Simulation summary

[hybrid DFT (HSE06)] Sc2AlN3 in Immm, +2.4% uniaxial strain along [010]: calculated smallest direct gap = 2.933 eV, energy relative to the unstrained cell = 5.126 meV/atom, uniaxial stress, positive in tension = 6.472 GPa
[DFT (PBEsol)] K2 Li1 Na1 Te2 in P-4m2, No. 115: static permittivity = 9.2
[DFT (PBEsol)] LiIn3Mn4Sn4 in I4mm: energy of formation = 0.08 eV/atom
[DFT (r2SCAN)] germanium diselenide (GeSe2) in P41212, No. 92: density = 4.576 g/cm³, mean distance to the nearest neighbour = 2.354 Å, lattice constant a = 6.228 Å, lattice constant c = 8.628 Å, mean distance from the Se site to its 2 nearest neighbours = 2.378 Å; vs expt.: GeSe2 (amorphous): density = 4.22 g/cm³